Calculated properties

crystal, symmetry, theory, result
Ru2Zn3La4Sr6O20, P1, r2SCAN meta-GGA, theoretical minimum direct energy gap 0.94 eV
Sr2YHfAs4, P2/m, r2SCAN+rVV10, "mean ε2 over 800–2500 nm (interband only, no Drude term) 12"
CrP4O12, C2/c, r2SCAN+U, magnetization 0.11 T; spin polarisation at the Fermi level 100 %
Y2GaTe, Cmcm, r2SCAN+rVV10, Vzz(Ga) -3.93 ×10²¹ V/m²; (Vxx − Vyy)/Vzz at the Ga site 0.83; size of the Ga NMR quadrupolar coupling CQ 16.3 MHz; highest Ga NQR frequency 9.01 MHz; Vzz(Te) -1.38 ×10²¹ V/m²; (Vxx − Vyy)/Vzz at the Te site 0.18
La3AlSn3, C2/m, r2SCAN meta-GGA, magnetization 0.028 T; spin polarisation at the Fermi level -3 %
Au4ScSi2, Cmmm, r2SCAN meta-GGA, scandium 3d occupation number per atom 1.8; centre of gravity of the occupied Sc 3d states with respect to the Fermi energy -2.30 eV; gold 5d occupation number per atom 9.6; centre of gravity of the occupied Au 5d states with respect to the Fermi energy -5.32 eV; silicon 3p occupation number per atom 3.2; centre of gravity of the occupied Si 3p states with respect to the Fermi energy -4.69 eV
Pd2AcBaP2, P-3m1, r2SCAN meta-GGA, Vzz(P) -4.91 ×10²¹ V/m²; (Vxx − Vyy)/Vzz at the P site 0.00
GaIn3Zn4Sr2, P-4m2, r2SCAN meta-GGA, zinc 3d occupation number per atom 10; centre of gravity of the occupied Zn 3d states with respect to the Fermi energy -7.45 eV; indium 5s occupation number per atom 1.5; centre of gravity of the occupied In 5s states with respect to the Fermi energy -5.61 eV; indium 5p occupation number per atom 3.1; centre of gravity of the occupied In 5p states with respect to the Fermi energy -2.25 eV